Within HSE06+D3, La2In2SeS5 [Cm] is found to have a mean distance from the La site to its 6 nearest neighbours of 2.887 Å. Within PBEsol, Cu4ScInAl2S4Se4 [C2] (-2% biaxial strain in the (100) plane) is found to have a volume of 20 Å³/atom. gallium(III) arsenide [Cmcm] (keeping the InAs lattice) was studied in PBEsol, where its density of states within about 0.4 eV of the Fermi level equals 0.416 states/eV per atom. Nb3PtS6Se2 [P3m1] was studied in r2SCAN+rVV10, where its density equals 5.582 g/cm³, its mean distance to the nearest neighbour equals 2.478 Å, its lattice constant a equals 3.449 Å, its lattice constant c equals 23.80 Å and its mean distance from the Nb site to its 6 nearest neighbours equals 2.508 Å. Within MS2, B2CSe [I-42d] (remark: doubtful: it includes the strain energy of another functional's geometry) is found to have a formation energy of 0.0 eV/atom. Nb3Co [P4/mmm] was studied in r2SCAN, where its net magnetic moment equals 0.3 μB/atom. Within LDA, 2H-aluminium phosphide ((0001) biaxial strain, ε = -0.75%) is found to have a volume of 20 Å³/atom. strontium hafnium sulfide [I4/mcm] was studied in HSE06, where its volume equals 23 Å³/atom. Within PBEsol, Ca2ZnWO6 [I4/m] is found to have a volume of 12 Å³/atom. Sr3MnN3 [P63/m] was studied in r2SCAN, where its net magnetic moment equals 0.2 μB/atom. Hf3Nb3Ir2 [Pmm2] was studied in PBEsol, where its bulk modulus equals 200 GPa. YIn3Ge4O14 [R-3m] was studied in PBEsol, where its mean electron effective mass equals 0.22 m_e.